Zr4Al5B3 (P-6m2) / HSE06 / formation enthalpy: -0.45 eV per atom
CrFe4Co (F-43m, cubic), constrained to the CrFe4Pd lattice / r2SCAN (remark: without LO-TO splitting) / maximum zone-center phonon frequency (no LO-TO splitting): 405 1/cm
ZrSn2SSe5 (P3m1, trigonal) / rVV10 (remark: without LO-TO splitting) / maximum zone-center phonon frequency (no LO-TO splitting): 281 1/cm
InBi3Ta4O16 (P1, triclinic) / PBEsol / orientationally averaged electronic relative permittivity εr,∞: 6.127 / polarization-averaged long-wavelength refractive index: 2.475
CoAgSn4 (P4/mmm, tetragonal), constrained to the CoCuSn4 lattice / PBEsol+DMFT / maximum long-time d-shell magnetic moment in the paramagnetic phase: 0.151 Bohr magnetons / maximum instantaneous local moment of a d shell: 1.337 Bohr magnetons / mass enhancement factor: 1.188
CaLaPdCu (F-43m, cubic) / WC / DOS within ~0.2 eV of EF: 0.664 states/eV per atom / ⟨vF⟩: 4.912 10⁵ m/s
GeS2 (I-42d), +1.5% biaxial strain in the (001) plane / HSE06 / calculated smallest direct gap: 3.877 eV / strain energy per atom: 0.686 meV per atom / average of the two in-plane principal stresses (tension taken as positive): 0.298 GPa
MgTaCo2 (P4/mmm, tetragonal), +0.8% biaxial strain parallel to (001) / r2SCAN+rVV10 / mean atomic volume: 14.3 Å³/atom
SrPb5Si2Cl4 (C2/m, monoclinic) / r2SCAN / DOS within ~0.4 eV of EF: 0.165 states/eV per atom / maximum zone-centre phonon frequency ω_max of the modelled cell: 311.6 1/cm
BaMn2As2O (P4/mmm) / SevenNet-l3i5 (machine-learned potential) / mean atomic volume: 20.2 Å³/atom
Y2NiZnSi2 (Pmm2, orthorhombic) / HSE06 / mean atomic volume: 19.0 Å³/atom
TaNb3S8 (C2/m, monoclinic) / r2SCAN+D3(BJ) / mean atomic volume: 19.3 Å³/atom
TiPdNi2Ge2 (P4mm, tetragonal) / rMS-RPBEl (remark: doubtful: it includes the strain energy of another functional's geometry) / formation enthalpy: -0.51 eV per atom
Bi3AsSe3Te3 (R3m, rhombohedral), constrained to the Bi3SbSe3Te3 lattice / r2SCAN+D3(BJ) / calculated smallest direct gap: 0.675 eV
NbCo2Cu (Fm-3m, cubic), -1.5% biaxial strain parallel to (001) / HSE06 (remark: without LO-TO splitting) / maximum zone-center phonon frequency (no LO-TO splitting): 261 1/cm
Hf2TiCoV4Ge4 (Amm2, orthorhombic), pressure: 5 GPa / r2SCAN / unit-cell parameter a: 5.095 Å / unit-cell parameter b: 5.096 Å / unit-cell edge length c: 13.91 Å / ρ_calc: 8.809 g/cc / ⟨dNN⟩: 2.561 Å / minimum first-shell coordination distance d_min of Hf: 2.608 Å
paramontroseite VO2 (Pnma, orthorhombic) / r2SCAN+rVV10 / DOS within ~0.4 eV of EF: 0.399 states/eV per atom / spin polarization near the Fermi level: 99.90 % / maximum local spin moment: 0.909 Bohr magnetons
MgSnN2 (Cm, monoclinic) / PBEsol / incompressibility: 126 GPa
Cu7Si (Fm-3m), -0.5% uniaxial strain along [110] / r2SCAN / lowest Γ-point phonon frequency excluding acoustic modes (imaginary reported as negative): 86.66 1/cm
VNb2C2 (R-3m) / r2SCAN+D3(BJ)+SOC / calculated band gap: 0.00 eV
ScPt5S (P4/mmm) / vdW-DF3-opt2 / DOS within ~0.2 eV of EF: 0.442 states/eV per atom
SnGeS4 (I-4, tetragonal), +1.5% biaxial strain parallel to (100) / HSE06 (remark: without LO-TO splitting) / maximum zone-center phonon frequency (no LO-TO splitting): 397 1/cm
Mg2Ag4Si2SeS7 (Pm, monoclinic) / r2SCAN / orientationally averaged electronic relative permittivity εr,∞: 5.343 / polarization-averaged long-wavelength refractive index: 2.312
Rb2HgSe (Fm-3m, cubic) / vdW-DF2 / isotropic Poisson ratio (VRH): 0.296 / aggregate compressional wave velocity VP: 2.521 km/s / isotropic aggregate VS: 1.356 km/s / Debye temperature (elastic): 134.4 K